Computed values

tetragonal MnC₄N₆ (No. 136), B_C, 6.25% B doping | PBEsol (remark: not the ground state) | total spin moment per cell: 19 μ_B | largest single-site spin moment (m_max): 4.173 μ_B
W2CrSe4Te2 (P3m1), neutral Te-on-W antisite (site 2 of 2), 36-atom cell | PBEsol (remark: doubtful: the moment doesn't fit the electron count, so bands are partly filled on this k-mesh) | total spin moment per cell: 0.824 μ_B | largest single-site spin moment (m_max): 0.338 μ_B
HfS₂Cl₂, Te_Cl in a sheet, 1-in-12 replacement | PBEsol | total spin moment per cell: 1 μ_B | largest single-site spin moment (m_max): 0.350 μ_B
rhombohedral Mg₃Zn₄S₅Se₂ (No. 160), Sb_Se (next to 4 Mg), 1-in-6 replacement | PBEsol+D3 (remark: doubtful: the moment doesn't fit the electron count, so bands are partly filled on this k-mesh) | total spin moment per cell: 0.784 μ_B | largest single-site spin moment (m_max): 0.417 μ_B